Computed values

Crystal & Symmetry & Case & Functional & Theoretical minimum direct band gap [eV] \\
\hline
Cs2In2As2O & C2/m & (010) slab, 10.8 Å thin film & rVV10 & 0.778 \\
ScSH & P-6m2 & (11-20) slab, 5.2 Å thin film & r2SCAN+D3(BJ)-ATM & 1.254 \\
CsNaTe & P4/nmm & (100) slab, 13.1 Å thin film & HSE06 hybrid DFT & 2.528 \\
In4Ga2Te3Se3 & Cm & nanosheet, 2-layer & rVV10 & 0.625 \\